First-principles data

trigonal Hg₂ZnSb₂ (space group P3m1, No. 156), biaxially strained by +1% in the (0001) plane / DFT (r2SCAN) / strain perpendicular to the (0001) plane -0.882 %
rhombohedral Ga₂Al₅Sb₇ (space group R3m, No. 160), biaxially strained by +2% in the (0001) plane / DFT (r2SCAN) / strain perpendicular to the (0001) plane -0.953 %
Mn2S3 (space group R-3c), -0.5% biaxial strain in the (0001) plane / DFT (PBEsol) / strain perpendicular to the (0001) plane 0.502 %
Rb3SbF6 (space group R3), +1% biaxial strain in the (0001) plane / hybrid DFT (HSE06) / strain perpendicular to the (0001) plane -0.903 %
trigonal Ce₂O₂S (space group P3̄m1, No. 164), biaxially strained by +2% in the (0001) plane / DFT (PBEsol) / strain perpendicular to the (0001) plane -1.533 %
rhombohedral GeSi₄C₂ (space group R3m, No. 160), biaxially strained by +0.5% in the (0001) plane / DFT (r2SCAN) / strain perpendicular to the (0001) plane -0.248 %
trigonal Ni₂CoCuIn₂ (space group P3m1, No. 156), biaxially strained by +1.5% in the (0001) plane / DFT (PBEsol) / strain perpendicular to the (0001) plane -0.851 %
zeta′-Au₅Sn, biaxially strained by +1.5% in the (0001) plane / DFT (r2SCAN) / strain perpendicular to the (0001) plane -1.786 %
TaNbVN3 (space group P3m1), +1.5% biaxial strain in the (0001) plane / DFT (r2SCAN) / strain perpendicular to the (0001) plane -0.471 %
rhombohedral Al₇Sb₅As₂ (space group R3m, No. 160), biaxially strained by -2% in the (0001) plane / DFT (r2SCAN) / strain perpendicular to the (0001) plane 1.046 %
beta-triberyllium dinitride, biaxially strained by -1.5% in the (0001) plane / hybrid DFT (HSE06) / strain perpendicular to the (0001) plane 0.509 %
paraelectric barium aluminum oxide, biaxially strained by -1.2% in the (0001) plane / hybrid DFT (HSE06) / strain perpendicular to the (0001) plane 0.526 %
Na2CO3 (space group P63/mmc), -1.5% biaxial strain in the (0001) plane / hybrid DFT (HSE06) / strain perpendicular to the (0001) plane 1.593 %
trigonal Ga₂AlN₃ (space group P3m1, No. 156), biaxially strained by -2% in the (0001) plane / hybrid DFT (HSE06) / strain perpendicular to the (0001) plane 0.944 %
hexagonal Hf₃Zr₃PdSb₂ (space group P6̄2m, No. 189), biaxially strained by +1.5% in the (0001) plane / DFT (r2SCAN) / strain perpendicular to the (0001) plane -1.325 %
trigonal CsLiZrF₆ (space group P312, No. 149), biaxially strained by -3% in the (0001) plane / hybrid DFT (HSE06) / strain perpendicular to the (0001) plane 2.368 %